Computed values

At the PBE level, GeN4SiZn2 in #4 (uniaxially strained by -1% along [100]) shows a strain energy of 1.000 meV atom⁻¹ and a uniaxial stress (tension positive) of -2.749 GPa.

According to MACE-MPA-0 (machine-learned potential), NbNi2Sc in #6 (uniaxially strained by +1.5% along [001]) has a strain energy of 0.656 meV atom⁻¹ and a uniaxial stress (tension positive) of 0.986 GPa.

At the LDA level, rock-salt SrTe in #225 (uniaxially strained by +2.4% along [001]) shows a strain energy of 5.224 meV atom⁻¹ and a uniaxial stress (tension positive) of 1.961 GPa.

According to CHGNet 0.3.0 (machine-learned potential), LaNi3 in #166 ((0001)-plane biaxial strain: +1%, cell clamped out of plane) has a strain energy of 2.351 meV atom⁻¹ and an average in-plane normal stress (+ tensile, − compressive) of 2.389 GPa.

According to PBEsol, C4NbTa3 in #221 (+2.4% (001) biaxial strain) (remark: doubtful: it includes the strain energy of another functional's geometry) has a strain energy of 43.87 meV atom⁻¹.

At the PBE level, CSnTeZn in #24 (+1% (001) biaxial strain) shows a strain energy of 1.604 meV atom⁻¹ and an average in-plane normal stress (+ tensile, − compressive) of 1.154 GPa.

At the SevenNet-0 (machine-learned potential) level, O4SiSn in #5 (+1.5% (100) biaxial strain) shows a strain energy of 1.458 meV atom⁻¹ and an average in-plane normal stress (+ tensile, − compressive) of 0.784 GPa.

At the r²SCAN level, C2Ca3Cd2Hf3 in #115 (-1.5% (001) biaxial strain) shows a strain energy of 4.497 meV atom⁻¹ and an average in-plane normal stress (+ tensile, − compressive) of -2.509 GPa.